Q: What does r2SCAN meta-GGA give for Pb2Sc2O5 (Pbam) (at 6 GPa)?
A: The a is 5.737 angstrom, the cell length b is 11.32 angstrom, the unit cell dimension c is 3.919 angstrom, the mass per unit volume is 7.621 g cm⁻³, the ⟨dNN⟩ is 2.093 angstrom and the average distance from the Pb site to its 8 nearest neighbors is 2.734 angstrom.

Q: What does r2SCAN meta-GGA give for LiMgLa₂Ru₂Si₄ (C222) (-1.5% equibiaxial strain in (001))?
A: The a is 5.859 angstrom, the cell length b is 10.27 angstrom, the unit cell dimension c is 6.024 angstrom, the mass per unit volume is 5.716 g cm⁻³, the ⟨dNN⟩ is 2.588 angstrom and the shortest Mg nearest-neighbour distance is 2.531 angstrom.

Q: What does DFT (PBEsol) give for Pt5Ni7 (P2)?
A: The a is 4.500 angstrom, the cell length b is 7.818 angstrom, the unit cell dimension c is 4.557 angstrom, the mass per unit volume is 15.32 g cm⁻³, the ⟨dNN⟩ is 2.548 angstrom and the interaxial angle β in the conventional cell is 110.4 deg.

Q: What does r2SCAN meta-GGA give for AuVTe₂ (R-3m) (under 15 GPa pressure)?
A: The a is 3.336 angstrom, the unit cell dimension c is 25.37 angstrom, the mass per unit volume is 10.25 g cm⁻³, the ⟨dNN⟩ is 2.545 angstrom and the average distance from the Te site to its 4 nearest neighbors is 2.556 angstrom.